A (100)-oriented surface of tantalum niobium selenide (TaNbSe8) (P422, #89) (t_film = 5.9 Å) was studied in PBE, where its electronic density of states near the Fermi level (within about 0.2 eV) equals 0.363 states/eV per atom.
δ-TiN was studied in vdW-DF-C09, where its electronic density of states near the Fermi level (within about 0.2 eV) equals 0.398 states/eV per atom and its mean carrier speed at the Fermi energy equals 7.420 10⁵ m/s.
A (0001)-oriented surface of Cu-Al compound Cu2Al3 (P-3m1, #164) (t_film = 10.1 Å) was studied in PBE, where its electronic density of states near the Fermi level (within about 0.2 eV) equals 0.430 states/eV per atom.
Within revPBE, zirconium titanium nitride (ZrTi4N5) (Immm, #71) is found to have an electronic density of states near the Fermi level (within about 0.2 eV) of 0.399 states/eV per atom.
Within vdW-DF-cx, a (100)-oriented surface of platinum palladium silicide (PtPdSi) (I-4m2, #119) (t_film = 10.1 Å) is found to have an electronic density of states near the Fermi level (within about 0.2 eV) of 0.363 states/eV per atom.
The (10-10) surface of ZnAl2 (P-3m1) (12.1 Å film) was studied in PBE, where its electronic density of states near the Fermi level (within about 0.2 eV) equals 0.349 states/eV per atom.
dhcp Cu(0001) (t_film = 6.3 Å) was studied in PBE+D4 (remark: doubtful), where its electronic density of states near the Fermi level (within about 0.2 eV) equals 0.357 states/eV per atom.
The (001) surface of Hf2TaC3 (I4/mmm) (13.7 Å film) was studied in PBEsol, where its electronic density of states near the Fermi level (within about 0.2 eV) equals 0.186 states/eV per atom.